First-principles data

β-Si₃N₄(0001) surface with OH and NH densities of 6.0 and 6.0 nm⁻², respectively, reaction O-H* + Ru(dmpd)2 → O-Ru(dmpd)* + Hdmpd (Ru(dmpd)2 = bis(2,4-dimethylpentadienyl)ruthenium), 1.50 nm² supercell, gas pressure 10 Pa by transition-state theory on HSE06-D3(BJ)//r2SCAN+rVV10 (remark: r2SCAN+rVV10 missed its lab check on sticking probabilities; a lower path may exist; the saddle may be that of another motion; the slab has a lower form) -> log10(net TOF / s⁻¹) at 150 °C, without competing reactions -4.5, log10(net TOF / s⁻¹) at 250 °C, without competing reactions -3.8, log10(net TOF / s⁻¹) at 350 °C, without competing reactions -3.4, log10(net TOF / s⁻¹) at 450 °C, without competing reactions -3.0
polar o-HfO₂ with 3.12% of the cations replaced by Sr and 1.56% of the O sites left vacant as compensation, film constrained in plane to the (111) net of the polar phase, biaxially strained by 0%, own lowest-energy orientation, alloy modeled by one Hf₃₁SrO₆₃ SQS by r2SCAN+rVV10 -> average AIM (Bader) charge of Sr 1.59 e, average AIM (Bader) charge of Hf 2.73 e, average AIM (Bader) charge of O -1.37 e
amorphous SiO₂ with 4.1 OH per 100 Å² of surface, reaction O-H* + GeH4 → O-GeH3* + H2, cell footprint 1.45 nm² by rev-vdW-DF2//r2SCAN+rVV10 (remark: r2SCAN+rVV10 missed its lab check on barriers; one patch of a glass that a learned potential made; the adsorbed and transition states count from slightly different forms of the surface; the slab has a lower form) -> reaction barrier from the adsorbed state 1.58 eV
gaseous Rh(PF3)3, name: tris(trifluorophosphine)rhodium by ωB97M-V without VV10//ωB97X-D3(BJ) -> dipole moment 1.36 D
SrTiO₃–CaHfO₃ perovskite superlattice with (110) orientation, 1 and 1 cation planes in turn, stress-free, space group Ccc2, pseudocubic axes a ≤ b, single domain at 0 K and fixed strain by r2SCAN+rVV10 with PBEsol's Born charges and ε∞ (remark: this method missed its lab check; the cell is polar, so this may be a frozen ferroelectric's response; omits the quantum motion that keeps real SrTiO3 non-polar) -> lowest principal static dielectric constant 22.3, middle eigenvalue of the static dielectric tensor 37.1, maximum principal static relative permittivity 41.8
solute fluorine at the asymmetric Σ75 (3 4̄ 0)/(2 1̄1 10) interface between two body-centred cubic molybdenum grains misoriented by 52.2°, lowest-lying configuration found, 5.37 solute atoms nm⁻² by r2SCAN + Landauer transport (remark: this method missed its lab check on pure metals' clean boundaries; the solute changed the boundary's structure; a lower structure may exist) -> excess specific resistance relative to the clean boundary 0.28 fΩ m², ASR (area-specific resistance) 1.22 fΩ m², average electron reflection coefficient, incident from the (3 4̄ 0) grain 59.4 %, average electron reflection coefficient, incident from the (2 1̄1 10) grain 58.7 %, area-normalised Landauer conductance, G/A 0.4822 ×10¹⁵ S/m²
3C-SiC:Te (F-43m, 1.56% of Si sites, [Te] = 7.6×10²⁰ cm⁻³), periodic neutral impurities, r2SCAN lattice of the undoped host, spin-orbit coupling neglected by LAK on r2SCAN geometries (remark: not checked against measurements) -> zone-folding-corrected Fermi velocity ratio v_F(doped)/v_F(undoped band) 0.98, retained spectral weight (unfolded band, Fermi surface) 88 %, Te contribution to the band at the Fermi level 14 %, projected weight of the undoped band on the atom to be replaced, at the Fermi surface 1.2 %
the aqueous equilibrium [Ni(H2O)6]²⁺ + Cl⁻ ⇌ [NiCl(H2O)5]⁺ + H2O by PBE0-D3(BJ)/SMD//B3LYP-D4 with 12 explicit outer waters (remark: the same calculation in ωB97M-V/SMD missed its lab check; the method's mean absolute error on like measurements is 2.2 log units) -> log10 of the complex formation constant at 25 °C 0.1